First-principles data

Formula & Space group & Functional & Result \\
\hline
tetragonal NbSeF$_{2}$ & P4/nmm & r2SCAN+rVV10 & mass density 4.42 g/cm3; ΔE vs. competing phases 109 meV/atom; cohesive energy per atom 5.14 eV/atom \\
orthorhombic Al$_{2}$SnO$_{5}$ & Pnna & r2SCAN+rVV10 & mass density 5.33 g/cm3; ΔE vs. competing phases 157 meV/atom; cohesive energy per atom 5.83 eV/atom \\
tetragonal Ti$_{4}$MnGaAl$_{2}$ & P4/mmm & DFT-r2SCAN & mass density 4.79 g/cm3; ΔE vs. competing phases 55 meV/atom; cohesive energy per atom 4.38 eV/atom; density of states at the Fermi level 0.59 per eV per atom \\
tetragonal Al$_{4}$Ge$_{3}$ & P$\bar{4}$m2 & DFT-r2SCAN & mass density 4.04 g/cm3; ΔE vs. competing phases 14 meV/atom; cohesive energy per atom 3.70 eV/atom; density of states at the Fermi level 0.21 per eV per atom \\
AgMnSbO4F2 & P21/c & r2SCAN+U+rVV10 & mass density 6.29 g/cm3; ΔE vs. competing phases 42 meV/atom \\
trigonal Cs$_{26}$Al$_{2}$P$_{6}$Te$_{7}$ & P$\bar{3}$ & DFT-r2SCAN & mass density 3.90 g/cm3; ΔE vs. competing phases 23 meV/atom; cohesive energy per atom 2.35 eV/atom \\
monoclinic MnHfN & P2$_{1}$/m & DFT-r2SCAN & mass density 10.92 g/cm3; ΔE vs. competing phases 62 meV/atom; cohesive energy per atom 6.01 eV/atom; density of states at the Fermi level 0.33 per eV per atom \\
rhombohedral AcNi$_{2}$Ge & R$\bar{3}$m & DFT-r2SCAN & mass density 9.06 g/cm3; ΔE vs. competing phases -6 meV/atom; cohesive energy per atom 4.70 eV/atom; density of states at the Fermi level 0.60 per eV per atom \\
monoclinic PtO$_{2}$(NO$_{2}$)(NO$_{3}$) & P2$_{1}$/c & r2SCAN+rVV10 & mass density 4.64 g/cm3; ΔE vs. competing phases 50 meV/atom; cohesive energy per atom 3.86 eV/atom \\
orthorhombic Bi$_{2}$TeO$_{6}$ & Cmce & DFT-r2SCAN & mass density 8.83 g/cm3; ΔE vs. competing phases 8 meV/atom; cohesive energy per atom 3.90 eV/atom \\
orthorhombic CuSi$_{2}$N$_{3}$ & Cmc2$_{1}$ & r2SCAN+rVV10 & mass density 4.28 g/cm3; cohesive energy per atom 5.62 eV/atom \\
tetragonal Cu$_{4}$WSe$_{5}$ & P$\bar{4}$2$_{1}$m & r2SCAN+rVV10 & mass density 6.61 g/cm3; ΔE vs. competing phases 55 meV/atom; cohesive energy per atom 4.10 eV/atom; density of states at the Fermi level 0.44 per eV per atom \\
MgZn3S4 & R3m & DFT-r2SCAN & mass density 3.70 g/cm3; ΔE vs. competing phases 54 meV/atom; cohesive energy per atom 3.34 eV/atom \\
monoclinic Ba$_{5}$GeN$_{2}$ & P2$_{1}$/m & DFT-r2SCAN & mass density 4.60 g/cm3; ΔE vs. competing phases 45 meV/atom; cohesive energy per atom 3.55 eV/atom; density of states at the Fermi level 0.22 per eV per atom \\
Ag2BeF6 & P2/c & DFT-r2SCAN & mass density 5.06 g/cm3; ΔE vs. competing phases 77 meV/atom; cohesive energy per atom 3.62 eV/atom \\
rhombohedral Y$_{2}$Fe$_{3}$Os & R$\bar{3}$m & DFT-r2SCAN & mass density 8.69 g/cm3; cohesive energy per atom 5.17 eV/atom; density of states at the Fermi level 0.592 per eV per atom \\